First-principles data

| crystal | space group | method | mean electron effective mass [m_e] |
|---|---|---|---|
| trigonal zirconium tin selenide ZrSnSe4 | P3m1 | PBE+D3(BJ) | 0.43 |